Simulation summary

Crystal & Symmetry & Case & Theory & Remark & Result \\
\hline
GaP & F-43m, cubic & P-site Si at the 90° Ga-core Shockley partial, Burgers vector 1/6⟨112⟩, line along ⟨110⟩, glide plane (111), core structure: glide set, with the double-period reconstruction, one defect per 15.4 Å of line & r²SCAN & this method missed its lab check in Si; includes the potential of a charged line, which depends on the cell & binding energy to the dislocation (positive = attractive) at a Fermi level 0.45 eV above the VBM 0.97 eV; binding energy to the dislocation (positive = attractive) at a Fermi level 1.27 eV above the VBM 0.22 eV \\
InP & F-43m, cubic & C_P at the P core of the 90° Shockley partial dislocation, Burgers vector 1/6⟨112⟩, line along ⟨110⟩, glide plane (111), core structure: glide set, with the double-period reconstruction, one defect per 16.7 Å of line & HSE06 on r2SCAN geometries & the same calculation in r2SCAN missed its lab check in Si; includes the potential of a charged line, which depends on the cell & binding energy to the dislocation (positive = attractive) at a Fermi level 0.55 eV above the VBM 0.63 eV; binding energy to the dislocation (positive = attractive) at a Fermi level 1.35 eV above the VBM 0.63 eV \\
SiC & P6$_{3}$mc, hexagonal & F interstitial at the C-core 30° basal Shockley partial dislocation, 4H polytype, Burgers vector 1/3⟨1-100⟩, line along ⟨11-20⟩, glide plane (0001), core structure: glide set, with its core atoms paired along the line, one defect per 12.3 Å of line & dielectric-dependent r2SCAN hybrid on r2SCAN geometries & the same calculation in r2SCAN missed its lab check in Si & defect–dislocation binding energy for q = -1, positive for attraction 3.62 eV \\
Ta & Im-3m, cubic & Re replacing Ta at a ⟨100⟩ dislocation of edge character, Burgers vector ⟨100⟩, line along ⟨011⟩, glide plane (011), one defect per 9.3 Å of line & r2SCAN on PBEsol geometries & this method missed its lab check & defect–dislocation interaction energy, with attraction counted as positive 0.34 eV \\
GaAs & F-43m, cubic & vacant Ga site at the perfect dislocation of pure screw character, Burgers vector 1/2⟨110⟩, line along ⟨110⟩, core structure: glide set, reconstructed with a double period, one defect per 16.0 Å of line & dielectric-dependent r2SCAN hybrid on r2SCAN geometries & the same calculation in r2SCAN missed its lab check in Si; may include the metastable core's own relaxation & defect–dislocation interaction energy at E$_{F}$ = E$_{g}$/2 above the VBM, attraction counted as positive, charge -1 at the core and -2 in bulk 1.86 eV \\
GaSb & F-43m, cubic & Zn interstitial at the Ga-core 30° Shockley partial dislocation, Burgers vector 1/6⟨112⟩, line along ⟨110⟩, glide plane (111), core structure: glide set, with its core atoms paired along the line, one defect per 17.3 Å of line & r²SCAN & this method missed its lab check in Si & defect–dislocation binding energy for q = 0, positive for attraction 0.76 eV \\
Si & Fd-3m, cubic & gold interstitial at the extrinsic Frank partial, Burgers vector 1/3⟨111⟩, line along ⟨110⟩, fault plane (111), core structure: 5/7 ring, with every atom fourfold, one defect per 15.4 Å of line & dielectric-dependent r2SCAN hybrid on r2SCAN geometries & the same calculation in r2SCAN missed its lab check & defect–dislocation binding energy for q = +1, positive for attraction 2.02 eV \\
BAs & F-43m, cubic & B-site Ge at the 90° As-core Shockley partial, Burgers vector 1/6⟨112⟩, line along ⟨110⟩, glide plane (111), core structure: glide set, with the double-period reconstruction, one defect per 13.5 Å of line & dielectric-dependent r2SCAN hybrid on r2SCAN geometries & the same calculation in r2SCAN missed its lab check in Si; the core shifts or is rebuilt, so it depends on the defects' spacing; includes the potential of a charged line, which depends on the cell & binding energy to the dislocation, positive if they attract, Fermi level 46% of the way up the gap, charge -1 at the core and +1 in the bulk 1.62 eV \\
AlN & P63mc & Cd on Al's site at the threading edge (a-type) dislocation, Burgers vector 1/3⟨11-20⟩, line along [0001], glide plane (1-100), core structure: 4 ring, one defect per 10.0 Å of line & r²SCAN & this method missed its lab check in Si; the clean core has a lower form, which was corrected for & defect–dislocation binding energy for q = -1, positive for attraction 2.30 eV; defect–dislocation binding energy for q = 0, positive for attraction 2.56 eV \\
Ge & Fd-3m, cubic & 90° Shockley partial dislocation with an H interstitial, Burgers vector 1/6⟨112⟩, line along ⟨110⟩, glide plane (111), core structure: glide set, with the single-period reconstruction, one defect per 16.1 Å of line & HSE06 on r2SCAN geometries & the same calculation in r2SCAN missed its lab check in Si; the clean core has a lower form, which was corrected for; an electronic state is unsure & defect–dislocation interaction energy at E$_{F}$ = E$_{g}$/2 above the VBM, attraction counted as positive, charge -1 at the core and +1 in bulk 1.00 eV; defect–dislocation binding energy for q = -1, positive for attraction 1.16 eV \\
ZnO & P6$_{3}$mc, hexagonal & copper on the zinc sublattice at a threading mixed dislocation with b = 1/3⟨11-23⟩, Burgers vector 1/3⟨11-23⟩, line along [0001], glide plane (1-100), lowest core structure found, one defect per 10.4 Å of line & r²SCAN & this method missed its lab check in Si; may not be converged with the cell's size & binding energy to the dislocation (positive = attractive) at a Fermi level 0.11 eV above the VBM 0.98 eV; binding energy to the dislocation (positive = attractive) at a Fermi level 1.19 eV above the VBM 0.98 eV \\